- α-aluminum, pressure: 9 GPa: DFT (LDA) calculated band gap 0.00 eV [lab value: Al (Fm-3m) at ambient pressure: band gap = 0 eV (a metal, no gap)]